{"compound": "Ge1 Ni1 Pt1 Si1", "space_group": "Pmn21, No. 31", "system": "(100) slab, 7.0 Å film", "method": "PBEsol", "surface energy σ [J m⁻²]": 1.65}
{"compound": "Mg1 O3 Zn2", "space_group": "Imm2, No. 44", "system": "Mn substituting for Zn, 1 in 10", "method": "PBE", "total spin moment per cell [Bohr magnetons]": 5.001, "largest local spin magnetic moment μ_spin [Bohr magnetons]": 4.320}
{"compound": "HfTiN", "space_group": "Cmmm", "method": "optB88-vdW", "density of states within about 0.4 eV of the Fermi energy [states/eV per atom]": 0.497}
{"compound": "Pb6SnSe7", "space_group": "I4/mmm", "system": "neutral Pb interstitial, 28-atom cell", "method": "r2SCAN", "theoretical HOMO-LUMO gap [eV]": 0.000}
{"compound": "Ga1 In1 Se1 Te1", "space_group": "P3m1, No. 156", "system": "two-dimensional structure, 1 layer", "method": "PBE+D3(BJ)", "remark": "doubtful", "ionization potential [eV]": 5.10}
{"compound": "Hf1 S3 Te1 Zr1", "space_group": "P3m1, No. 156", "system": "neutral missing S atom (site 1 of 3), 24-atom cell", "method": "PBE+D3(BJ)", "average outward displacement of the defect's nearest neighbors [Å]": 0.041, "largest atomic shift in the host crystal [Å]": 0.042}
{"compound": "γ-Ge3N4", "system": "neutral missing Ge atom (4-fold site), 28-atom cell, N-rich", "method": "PBEsol", "ΔEf [eV]": 7.92}
{"compound": "Hf1 O8 Ti1 Zr2", "space_group": "Pm, No. 6", "system": "N substituting for O (site 6 of 8), 1 in 16", "method": "PBEsol", "remark": "doubtful", "total spin moment per cell [Bohr magnetons]": 1, "largest local spin magnetic moment μ_spin [Bohr magnetons]": 0.523}